DFT results

| formula | system | theory | remark | change in oxygen K-edge X-ray absorption onset energy from that of the same atom without the defect [eV] | ΔE_centroid (O K-edge XAS, relative to the same atom without the defect) [eV] |
|---|---|---|---|---|---|
| low-density a-InGaZnO4 model with ρ = 4.75 g·cm⁻³ | O atom (of a hydroxyl; neighbours Ga at 1.87 Å (which has 4 O), Ga at 1.90 Å (4 O); H at 1.000 Å; 1.0 Å from the defect) at interstitial H (charge +1; as a hydroxyl; nearest metals Ga at 2.5 Å, Ga at 2.5 Å, Zn at 2.6 Å, In at 2.9 Å and In at 3.2 Å) | LAK with a full core hole on r2SCAN geometries | such values missed their lab check; a learned potential made the glass; the structure isn't a minimum in HSE06 | 2.02 | 1.34 |
| amorphous Ga-Zn oxide (Ga:Zn = 1:1) | O atom (of a hydroxyl; neighbours Zn at 1.92 Å (which has 4 O), Zn at 2.11 Å (4 O), Zn at 2.21 Å (4 O); H at 0.976 Å; 0.98 Å from the defect) at interstitial H (charge +1; as a hydroxyl; nearest metals Zn at 2.4 Å, Zn at 2.4 Å, Zn at 2.4 Å, Zn at 2.7 Å and Ga at 2.7 Å) | LAK with a full core hole on r2SCAN geometries | such values missed their lab check; a learned potential made the glass | 2.09 | 0.98 |